ωB97X-D3(BJ) gives the vapor-phase ligand metathesis of HfHF₃ with AlH₃ giving HfH₂F₂ and AlH₂F a Hf-H distance (new bond in the first product) of 1.85 Å, a Hf-H Mayer bond order (new bond in the first product) of 0.97, a Hirshfeld charge on the Hf in the first product of 0.87 e, a Al-F distance (new bond in the second product) of 1.66 Å, a Al-F Mayer bond order (new bond in the second product) of 1.08 and a Hirshfeld charge on the Al in the second product of 0.61 e.